Computed values

crystal; space group; system; functional; remark; result
hydroxylated wurtzite ZnO(0001) (5.6 bridging OH/nm²); -; "surface Zn atom (bonded to 3 O, and to I of the adsorbate; 1.2 Å below the adsorbate-free surface's top heavy atom; one of 2 alike) beside reacted SiH2I2 (split into SiH2 (on O) and 2 × I (on Zn)), adsorbate coverage of 0.92 per nm²"; r²SCAN on r²SCAN+rVV10 geometries; "the slab has an unscreened polarization field; other products may be lower"; "Bader charge of Zn (ground state) 1.16 e; Bader charge of Zn (with the core hole, counting its charge) 1.70 e; range of the initial-state Zn 2p3/2 shifts over the like atoms (highest less lowest) 0.17 eV"
orthorhombic antimony selenide; Pnma; Bi_Se defect, Wyckoff position 4c, 3-fold coordinated by Sb, mean distance 2.87 Å, elemental reservoirs; HSE06 hybrid DFT; not checked against measurements; formation energy with Fermi level at valence band top (charge -1) 2.18 eV
amorphous InGaZnO4 (cooled at 3 K/ps); -; "O atom (neighbours Ga at 1.85 Å (which has 4 O), Zn at 1.90 Å (3 O), In at 2.15 Å (5 O); 2.75 Å from the defect) at an O vacancy holding one H (charge +1; as H on metal; the missing O was bonded to 1 In, 1 Ga and 1 Zn; nearest metals Ga at 1.9 Å, Zn at 1.9 Å, In at 2.2 Å, Ga at 3.5 Å and Ga at 3.5 Å)"; LAK on r²SCAN geometries; "such values missed their lab check; a learned potential made the glass"; "quadrupole coupling C_Q of ¹⁷O 4.85 MHz; field-gradient asymmetry η 0.35"
CH₃CH₂NCH₂(a) → CH₂CH₂NCH₂(a) + H(a) on the Al-terminated (10-11) face of Ni₂Al₃; -; -; harmonic transition-state theory on rev-vdW-DF2; this method missed its lab check on barriers; "log10 of the forward rate constant in s⁻¹ (200 °C) -3.5; log10 of the forward rate constant in s⁻¹ (300 °C) -0.7; log10 of the forward rate constant in s⁻¹ (400 °C) 1.2; log10 of the backward rate constant in s⁻¹ (300 °C, per site at unit coverages) -0.4; log10 of the reaction probability per collision from the gas (300 °C) 0.0"